Computed values

With DFT (r2SCAN), we obtain for CaNi2In5 (space group Immm) a Ca 3d PDOS at E_F (states/eV/Ca atom) of 0.21, a Ni 3d PDOS at E_F (states/eV/Ni atom) of 0.38, an In 5s PDOS at E_F (states/eV/In atom) of 0.040 and an In 5p PDOS at E_F (states/eV/In atom) of 0.24.

Calculations on Hf₂TiNiCu₂Al₃ (space group No. 38) with DFT (r2SCAN) yield an average net Bader charge per Hf atom of 1.48 e, an average net Bader charge per Ti atom of 1.36 e, an average net Bader charge per Ni atom of -3.16 e, an average net Bader charge per Cu atom of -2.37 e and an average net Bader charge per Al atom of 1.19 e.

Calculations on Sr2AuZnSn2 (space group P-6m2) with DFT (r2SCAN) yield an Au 5d orbital occupancy per atom of 9.7, a gold 5d band centre (filled states only, Fermi level at zero) of -4.50 eV, a Zn 3d orbital occupancy per atom of 10, a zinc 3d band centre (filled states only, Fermi level at zero) of -7.30 eV, a Sn 5s orbital occupancy per atom of 1.7 and a tin 5s band centre (filled states only, Fermi level at zero) of -7.09 eV.

With DFT (r2SCAN), we obtain for intermetallic TaMnPd₆ (space group No. 123) a fractional change in magnetic moment per fractional change in volume of 0.14 and a bulk modulus of 186 GPa.

With r²SCAN+rVV10, we obtain for the zinc manganese telluride Zn₄MnTe₅ (space group No. 8) a single-crystal elastic constant C46 of 5.7 GPa.

Calculations on intermetallic Hf₃Co₂Rh (space group No. 123) with DFT (r2SCAN) yield a first-neighbor distance r(Hf–Co) of 2.74 Å and a first-neighbor distance r(Hf–Rh) of 2.80 Å.

Calculations on K2In3Cl8 (space group C2/m) with r²SCAN+rVV10 yield an interband ε_2 at 0.5 eV of 0.00, an interband ε_2 at 0.75 eV of 0.00, an interband ε_2 at 1 eV of 0.00, an interband ε_2 at 1.25 eV of 0.00, an interband ε_2 at 1.5 eV of 0.00 and an interband ε_2 at 2 eV of 0.01.

With DFT (r2SCAN), we obtain for Li₄(O₂)₉ (space group No. 14) a single-crystal elastic constant C46 of -1.8 GPa.

With DFT (r2SCAN), we obtain for Sc2Mg3 (space group R-3m) a colour parameter L* of 87, a redness (a*) of 0.00, a CIELAB b* of 4 and a chroma (C*_ab) of 4.

Calculations on Hf2V3Ru (space group P63/mmc) with DFT (r2SCAN) yield an ε_1 at 633 nm of -6.0 and an imaginary permittivity ε″ at 633 nm of 27.

Calculations on KBeP₃O₉ (space group No. 19) with DFT (r2SCAN) yield a magnitude of C_Q(Be) of 0.152 MHz and a highest NQR transition frequency for Be of 0.085 MHz.

Calculations on La8Co2Pd3 (space group C2/m) with DFT (r2SCAN) yield an atomic volume of 30.7 Å³/atom.